First-principles data

hybrid DFT (HSE06) predicts that GaSi2P3 in P4/m has a calculated energy gap of 1.11 eV.
DFT (r2SCAN) predicts that Rb2KInSb2 in Ibam, No. 72 has a ΔHf of -0.60 eV atom⁻¹.
DFT (r2SCAN) gives pyrochlore Ca2Ir2O7 a maximum on-site magnetic moment of 0.19 Bohr magnetons, a Js of 0.08 T, a spin polarization ratio at the Fermi energy (absolute value) of 51 % and an E(lowest non-FM order) − E(FM) of 4 meV per magnetic atom.
DFT (r2SCAN) predicts that Zr5Ge3Te in Pc, No. 7 (no spin) has a ΔHf of -0.91 eV atom⁻¹.
DFT (r2SCAN) gives the (141) surface of CaLaCuGaO5 in Cm (remark: may be polar) an E_surf of 1.18 J/m^2.
r2SCAN+rVV10 gives fergusonite LaNbO4 in C2/c, No. 15 a density of 5.94 g/cm3, an energy relative to competing phases of -84 meV/atom and an energy of cohesion of 7.20 eV atom⁻¹. Experimentally, it has a density of 5.906 g/cm³ (monoclinic, powder, X-ray density, XRD unit cell).
DFT (r2SCAN) gives Nb2FeAl3 in P4332, No. 212 a density of 5.92 g/cm3, an energy relative to competing phases of -41 meV/atom, an energy of cohesion of 5.13 eV atom⁻¹ and a Fermi-level density of states of 0.50 per eV per atom.
hybrid DFT (HSE06) gives Bi2Ti2O7 in Cc a calculated energy gap of 3.77 eV. Experimentally, Bi2Ti2O7 (Fd-3m) has a band gap of 3.0 eV.
DFT (r2SCAN) gives Mg12Zn7Al2 in P3, No. 143 a ΔHf of -0.06 eV atom⁻¹.
DFT (r2SCAN) predicts that Rb2Ti2O5 in C2/m, No. 12 has a density of 3.34 g/cm3 and an energy of cohesion of 5.66 eV atom⁻¹.
DFT (r2SCAN) gives Sr2MgTaO5F (0 0 1) in Cm, No. 8 an E_surf of 1.11 J/m^2.
DFT (r2SCAN) gives Ga2Nb5O10 in Amm2, No. 38 a B0 of 88 GPa.
DFT (r2SCAN) predicts that NiTi2S4 in P2/m, No. 10 has a net magnetic moment μ of 0.04 μB/atom.
DFT (r2SCAN) gives LaRuAl4Si2 in P4/mmm, No. 123 an average energy of a set of vacancies of 1.30 eV.
DFT (r2SCAN) gives Fe3Te4 (0 0 1) in C2/m, No. 12 a vacuum work function of 4.68 eV.
r2SCAN+rVV10 predicts that WFeGe in F-43m, No. 216 has a cell volume per atom of 14.4 Å³ per atom.
hybrid DFT (HSE06) gives LiH2AsO4 in Pna21 a calculated energy gap of 6.34 eV.
r2SCAN+rVV10 predicts that ordered CdSe0.8S0.2 in P3m1, No. 156 has a density of 5.45 g/cm3, an energy relative to competing phases of 5 meV/atom and an energy of cohesion of 2.79 eV atom⁻¹.
DFT (r2SCAN) gives Fe5AlB4 in Pmmm, No. 47 a net magnetic moment μ of 1.01 μB/atom.
DFT (r2SCAN) gives CaLaCo2N2 in P-4m2, No. 115 a net magnetic moment μ of 0.00 μB/atom.
HSE06+D3 predicts that CuHgTeBr in Pmma, No. 51 has a calculated smallest direct gap of 1.49 eV and a density of 7.18 g/cm3.
DFT (r2SCAN) gives LiYO2 (0001) in R-3m, No. 166 an ionisation energy of 4.73 eV.
DFT (r2SCAN) gives LaTi3VN5 in Pmmn, No. 59 a calculated energy gap of 0.00 eV.
RPBE gives WRe5Ga6Si6 (0 0 1) in Pmm2, No. 25 an adsorption energy of intact CO (RPBE) of -0.27 eV.
DFT (r2SCAN) predicts that BeB2 in Cmcm, No. 63 has an elastic shear modulus of 171 GPa and a Young's modulus of 387 GPa. Experimentally, BeB2 (phase not stated) has a shear modulus of 154 GPa (ceramic, contains small amount of Be2B, density 2.25 g/cm3).
DFT (r2SCAN) predicts that Ta2WSi in P42/nbc, No. 133 has a B0 of 244 GPa.
hybrid DFT (HSE06) gives KBiO3 in R-3 a calculated energy gap of 2.66 eV. Measurements on KBiO3 (phase not stated) find a band gap of 2.04 eV.
DFT (r2SCAN) predicts that ScSe (10-10) in P63/mmc, No. 194 (remark: on (10−10), with the saddle 0.13 eV below the gas) has an Ea(NH3(g) dissociative adsorption, r2SCAN) of 0.00 eV.
DFT (r2SCAN) gives Pa3SbN4 in R-3m, No. 166 a B0 of 162 GPa.
the study of adsorption in HSE06+D4 (starting from r2SCAN's structures) predicts that V3AuB5 (0001) in P-3m1, No. 164 has an energy of adsorption of hydrogen from D4-corrected HSE06 of 0.17 eV, a HSE06-D4 adsorption energy of CO of -0.62 eV and a ΔΔE_ads(H − CO) with the D4-corrected HSE06 hybrid functional of 0.79 eV.
DFT (r2SCAN) gives Li23Zr12N23 in R3, No. 146 a density of 4.32 g/cm3, an energy relative to competing phases of 30 meV/atom and an energy of cohesion of 4.98 eV atom⁻¹.
DFT (r2SCAN) gives Mn2Al3 in P4132, No. 213 an equilibrium crystal shape (ECS) elongation of 1, a Wulff shape flatness of 1, a Wulff-shape surface energy Σγ_hkl A_hkl/ΣA_hkl of 1.51 J/m^2, a ΔEf (5 nm particle) of -0.039 eV atom⁻¹ and a sphericity of the Wulff shape of 0.98.